- ordered Hf0.5Zr0.5 in P-6m2: DFT (LDA) (remark: without LO-TO splitting) highest zone-center phonon 145 cm-1
- Cd4Hg3SeTe6 in R3m: Stillinger-Weber (force field) (remark: without LO-TO splitting) highest zone-center phonon 233 cm-1
- NiSi3P4 in I-42m, at 2 GPa: DFT-r2SCAN (remark: without LO-TO splitting) highest zone-center phonon 518 cm-1
- ZnSiN2 in R3m, -2.25% uniaxial strain along [11-20], other dimensions held: DFT-PBEsol (remark: without LO-TO splitting) highest zone-center phonon 1018 cm-1